| compound | space group | system | theory | remark | result | measured |
|---|---|---|---|---|---|---|
| beta-gallium monoselenide | P6<sub>3</sub>/mmc | silver incorporated on the selenium sublattice, 1 in every 16 substituted | HSE06+D3(BJ) | doubtful | theoretical largest gap near E<sub>F</sub> 0.628 eV; net spin magnetisation per cell 0.500 μB; highest spin moment of any atom 0.045 μB | undoped GaSe (hexagonal, P63/mmc): band gap = 2.04 eV |
| BaS | R-3m | neutral S interstitial, under +0.8% of biaxial strain in the (111) plane, 32-atom cell | PBEsol | - | theoretical largest gap near E<sub>F</sub> 1.814 eV; theoretical energy gap between occupied and unoccupied states 1.814 eV | undoped BaS (rock salt, Fm-3m): band gap = 3.78 eV (indirect) |
| RbNbCl<sub>6</sub> | R-3m | cesium incorporated on the rubidium sublattice, with 12.5% cesium | revPBE0+SOC | doubtful: it relaxed to a cell whose proportions differ from the given one's by over 8% | theoretical largest gap near E<sub>F</sub> 4.292 eV; theoretical energy gap between occupied and unoccupied states 4.292 eV | - |
| caesium nitrite | P3<sub>1</sub>21 | germanium incorporated on the nitrogen sublattice, with 16.7% germanium | RS-DDH | - | theoretical largest gap near E<sub>F</sub> 4.168 eV; theoretical energy gap between occupied and unoccupied states 4.168 eV; net spin magnetisation per cell 1 μB; highest spin moment of any atom 0.216 μB | - |
| Zn<sub>4</sub>P<sub>6</sub>N<sub>12</sub>Se | I-43m | arsenic incorporated on the nitrogen sublattice, 1 in every 24 substituted | HSE06 | - | theoretical largest gap near E<sub>F</sub> 4.203 eV; theoretical energy gap between occupied and unoccupied states 4.203 eV | - |
| Rb<sub>2</sub>GeAs<sub>2</sub> | Ibam | antimony incorporated on the arsenic sublattice, 1 in every 12 substituted | r²SCAN | - | theoretical largest gap near E<sub>F</sub> 1.099 eV; theoretical energy gap between occupied and unoccupied states 1.099 eV | - |
| delafossite YCuO2 | R-3m | Mo substituting for Cu, 1 in 13 | HSE06+SOC | - | theoretical largest gap near E<sub>F</sub> 2.047 eV; theoretical energy gap between occupied and unoccupied states 2.047 eV; net spin magnetisation per cell 4.983 μB; highest spin moment of any atom 3.505 μB; largest magnitude of the atomic orbital moment μ<sub>L</sub> 0.012 μB | undoped YCuO2 (phase not stated): optical gap = 3.5 eV |
| Li8PtO6 | R-3 | - | TPSS | - | theoretical largest gap near E<sub>F</sub> 2.479 eV; theoretical energy gap between occupied and unoccupied states 2.479 eV | - |